transition state of the gas-phase oxygen transfer Co(CO)3 + N2O → CoO(CO)3 + N2, quartet path | ωB97X-D3(BJ) | fragment spin population of reactant 1 2.00
the transition state of the gas-phase abstraction ScBr3 + SiH3 → ScBr2 + SiH3Br, doublet path | ωB97X-D3(BJ) | fragment spin population of reactant 1 0.67
transition state of the gas-phase ligand exchange WH2Cp2 + AlH3 → WH3Cp + AlH2Cp, triplet pathway, step 1 of 2 | ωB97X-D3(BJ) | fragment spin population of reactant 1 1.94
an intermediate of the gas-phase ligand exchange IrF6 + Al(C2H5)3 → Ir(C2H5)F5 + Al(C2H5)2F, quartet, whose only reacting bonds are the old Ir-F and the new Al-F | ωB97X-D3(BJ) | fragment spin population of reactant 1 1.04
product complex of the gas-phase ligand exchange Ni(tmeda)Cl2 + AlH3 → NiH(tmeda)Cl + AlH2Cl, triplet; tmeda: tetramethylethylenediamine | ωB97X-D3(BJ) | fragment spin population of reactant 1 1.83
the product complex of the gas-phase protolysis IrF6 + HI → IrF5I + HF, quartet | ωB97X-D3(BJ) | fragment spin population of reactant 1 2.13